Calculated properties

r2SCAN+rVV10 predicts that N2H4 adsorbed on amorphous Al2O3 with 7.2 OH per nm² (coverage 0.90 per nm², intact) (remark: not checked against measurements; one small patch, and a learned potential made the glass; the surface is metastable, as it has a lower form) has an adsorption energy (negative if bound) of -1.51 eV.
optB88-vdW//rev-vdW-DF2 gives MoCp(CO)2(NO) adsorbed on Mo(110) precovered with 1.1 (Cp) per nm² (slab cell with a surface area of 1.75 nm²) (remark: the same calculation in rev-vdW-DF2 missed its lab check on clean surfaces; it may split as it lands) an adsorption energy (negative if bound) of -6.07 eV.
r2SCAN+rVV10//rev-vdW-DF2 predicts that AlCpCl2 adsorbed on Al-terminated θ-CuAl2(001) (remark: the same calculation in rev-vdW-DF2 missed its lab check) has an adsorption energy (negative if bound) of -1.60 eV and a formation energy (against Al(s), CH4(g), HCl(g) and H2(g)) of 2.61 eV.
rev-vdW-DF2 gives CH3(ads) on clean Rh(111) (1.01 intact molecules per nm²) (remark: the same calculation in r2SCAN+rVV10 missed its lab check) an adsorption energy (negative if bound) of -2.14 eV.
rev-vdW-DF2//r2SCAN+rVV10 gives CO on clean Si(100)-p(2×2) with buckled dimers (0.85 intact molecules per nm²) (remark: the same calculation in r2SCAN+rVV10 missed its lab check) an adsorption energy (negative if bound) of -0.99 eV.
rev-vdW-DF2 gives AlClF2 on Al/Ir-terminated IrAl(110) (remark: this method missed its lab check) an adsorption energy (negative if bound) of -2.21 eV and a formation energy (against Al(s), HCl(g), HF(g) and H2(g)) of -5.69 eV.
rev-vdW-DF2 gives Ni(CO)4 on Ni/Si-terminated NiSi(111) in the presence of preadsorbed silicon (2.6 × 10¹⁴ atoms/cm²) (slab cell with a surface area of 1.16 nm²) (remark: this method missed its lab check on clean surfaces) an adsorption energy (negative if bound) of -0.39 eV.
optB88-vdW//rev-vdW-DF2 predicts that HI on Co/Si-terminated CoSi(100) (remark: the same calculation in rev-vdW-DF2 missed its lab check) has an adsorption energy (negative if bound) of -0.77 eV.